DFT results

| compound | space group | case | functional | remark | result |
|---|---|---|---|---|---|
| Ca2ScCu9 (100) | C2/m | 8.2-Å-thick slab | r2SCAN+D3(BJ)-ATM | - | work function φ 3.2 eV |
| MoCoNi2Si5 (100) | I-4m2 | 3.8-Å-thick slab | HSE06 | - | calculated VBM–CBM gap 0.0 eV |
| CsBeBr3 (010) | Cmc21 | 21.4-Å-thick slab | r2SCAN | doubtful: the cells may differ in a second way, such as a distortion that only some of them made, so their differences needn't come from the stated change | E_vac − E_CBM 1.4 eV |
| InAlNSb (11-20) | P3m1 | 5.8-Å-thick slab | TM | - | electronic density of states near the Fermi level (within about 0.2 eV) 0.085 states/eV per atom |
| barium titanium oxide | C2/m | - | HSE06 | - | minimum interatomic distance 1.771 Å |
| Y4Ge7 | P21 | neutral missing Ge atom (site 4 of 4), 44-atom host supercell, Y-rich regime | HSE06 | doubtful: it includes the strain energy of another functional's geometry | ΔEf -1.1 eV |
| Hf2InTe4 | P2/m | - | BLYP | - | electronic density of states near the Fermi level (within about 0.4 eV) 0.463 states/eV per atom |
| Rb5AuO2Te | P4/mmm | - | r2SCAN | - | 589 nm reflectivity 11.50 %; real part of the complex refractive index at 589 nm 2.023; 589 nm extinction coefficient 0.068; real part of the complex refractive index at 193 nm 1.573; 193 nm extinction coefficient 1.225 |
| SbTe5 | P2/m | In dopant on a Sb site, 1 in every 4 substituted | MS-B86bl | doubtful: it includes the strain energy of another functional's geometry | energy of substitution -0.4 eV |
| Fe4Pt3Ni (110) | P4/mmm | 7.5-Å-thick slab | r2SCAN | - | work function φ 4.8 eV |
| Y3Zn2Ga (110) | P4/mmm | 7.5-Å-thick slab | HSE06 | - | calculated VBM–CBM gap 0.0 eV |
| Ta3Al | Pm-3n | Zr dopant on a Ta site, 1 in every 24 substituted | PBEsol | - | energy of substitution 0.1 eV |